DFT results

Compound	Space group	System	Method	Remark	Result
tetragonal CsIn$_3$	I$\bar{4}$m2, No. 119	-1.5% uniaxial strain along [001], other dimensions held	DFT-HSE06	-	calculated band-gap energy 0.25 eV
cubic Mg$_6$TiO$_8$	Fm$\bar{3}$m, No. 225	-	DFT-r2SCAN	-	V/N 10.0 Å³ per atom
NaSeO2F	P21/m	-	HSE06+BSE	-	binding energy E$_b$ of the lowest-energy direct exciton 3.132 eV; lowest optically allowed excitonic transition energy 2.641 eV
rhombohedral PdCu	R$\bar{3}$m, No. 166	-	DFT-HSE06	doubtful: it includes the strain energy of another functional's geometry	energy relative to the CsCl-type phase 35.16 meV/atom
orthorhombic SrCa$_3$Co$_2$Ag$_2$N$_2$	Fmmm, No. 69	-	DFT-r2SCAN	-	V/N 18.7 Å³ per atom
tetragonal InAsS$_4$	I$\bar{4}$, No. 82	-	DFT-PBEsol	-	electron effective mass m* 0.77 mₑ
Sr2Ti2Sb2OF2	I4/mmm	+2% biaxial strain in the (001) plane	DFT-PBEsol	-	V/N 19.4 Å³ per atom
tetragonal Au$_3$Mg$_4$	I4/mmm, No. 139	+2.4% biaxial strain in the (110) plane	DFT-r2SCAN	-	density of states within about 0.2 eV of the Fermi energy 0.299 states/eV per atom; E$_{strained}$ − E$_{unstrained}$ 9.906 meV/atom; average in-plane normal stress (+ tensile, − compressive) 3.344 GPa